Calculated properties

1. added hydrogen atom in amorphous Ta75Si25, in one cell, at the most stable site, with nearby atoms Ta 1.96, Ta 1.96, Ta 2.03, Ta 2.04 Å away, without zero-point energy: r2SCAN meta-GGA (remark: this method missed its lab check on diffusion barriers; a learned potential made the glass) E_sol (most stable site, per atom, vs. H2 gas) -0.45 eV